With DFT-r2SCAN, we obtain for IrRhCo10Ni2 [Pm] (remark: doubtful: it includes the strain energy of another functional's geometry) a formation energy referenced to the R3m phases of RhCo5Ni and IrCo5Ni of -0.976 meV atom⁻¹.